First-principles data

| crystal | space group | theory | result |
|---|---|---|---|
| Zr2BN | R-3m | PBEsol, fully quasi-harmonic | direction-averaged CLTE (PBEsol, full QHA, T = 300 K) 5.9 ppm/K |
| antiperovskite Tb₃InN | - | DFT-PBEsol | direction-averaged CLTE (PBEsol, full QHA, T = 300 K) 8.8 ppm/K; absolute ratio of negative- to positive-Grüneisen mode contributions to thermal expansion at 300 K (PBEsol) 0.0 % |